Crystal & Method & Remark & Log10 of the forward rate constant in s⁻¹ (200 °C) & Log10 of the forward rate constant in s⁻¹ (300 °C) & Log10 of the forward rate constant in s⁻¹ (400 °C) & Log10 of the backward rate constant in s⁻¹ (300 °C, per site at unit coverages) \\
\hline
Mo(C6H6)(a) → Mo(a) + C6H6(a) on the (111) face of molybdenum & harmonic transition-state theory on RPBE//rev-vdW-DF2 & the saddle has no imaginary mode on a rigid slab; an earlier saddle may be higher & -0.6 & 1.7 & 3.3 & 8.5 \\
SiH2CH3* → SiHCH3* + H* on the Si-terminated C54-TiSi2(111) surface & harmonic transition-state theory on RPBE//rev-vdW-DF2 & - & 9.0 & 9.6 & 10.0 & 8.2 \\